Computed values

Q: What does DFT-r2SCAN give for the orthorhombic AgLaAs2 (120) surface [Pbcm, No. 57] (outermost layer As, subsurface As and La)?
A: The surface energy is 0.80 J/m2.

Q: What does DFT-r2SCAN give for the (001) surface plane of orthorhombic LuAlO3 (LuAP) [Pnma, No. 62] (outermost layer 2 O, subsurface O)?
A: The surface energy is 1.90 J/m2.

Task: estimate the DFT-r2SCAN result for the rhombohedral Rh4FeGe2 (01-12) surface [R-3m, No. 166] (outermost layer a half-occupied layer of Fe, subsurface 2 Rh).
Answer: surface energy 1.89 J/m2

Task: estimate the DFT-r2SCAN result for the tetragonal Pd2Ni (101) surface [I4/mmm, No. 139] (outermost layer a half-occupied layer of Ni, subsurface Pd).
Answer: surface energy 1.80 J/m2

Task: estimate the r2SCAN+rVV10 result for the orthorhombic Ge5Te4S (100) surface [Imm2, No. 44] (outermost layer Ge5Te4S, subsurface Ge5Te4S).
Answer: surface energy 0.46 J/m2

Task: estimate the DFT-r2SCAN result for the CuAu-ordered Ga2AsP (112) surface (outermost layer Ga2AsP, subsurface Ga2AsP).
Answer: surface energy 0.80 J/m2

Q: What does DFT-r2SCAN give for the trigonal Bi2CaBa3O9 (10-10) surface [P-3m1, No. 164] (outermost layer a half-occupied layer of O, subsurface BaBiO, 2 O and BaCaO)?
A: The surface energy is 0.92 J/m2.

Task: estimate the DFT-r2SCAN result for the monoclinic KH3S2O8 (010) surface [P21/c, No. 14] (outermost layer O, subsurface a half-occupied layer of S2O4, H, H, O and HO).
Answer: surface energy 0.23 J/m2

Q: What does r2SCAN+rVV10 give for the (10-10) surface plane of hexagonal ZrI3 (zirconium triiodide) [P63/mcm, No. 193] (outermost layer I, subsurface ZrI)?
A: The surface energy is 0.13 J/m2.

Q: What does DFT-r2SCAN give for the orthorhombic Os2LaB2 (010) surface [Fddd, No. 70] (outermost layer B, subsurface LaOs2)?
A: The surface energy is 2.11 J/m2.

Task: estimate the DFT-r2SCAN result for the rhombohedral InScS2 (10-110) surface [R-3m, No. 166] (outermost layer S, subsurface ScIn).
Answer: surface energy 0.28 J/m2

Task: estimate the DFT-r2SCAN result for the (112) surface plane of tetragonal SrS2 (strontium disulfide) [I4/mcm, No. 140] (outermost layer a half-occupied layer of Sr2S2, subsurface S).
Answer: surface energy 0.57 J/m2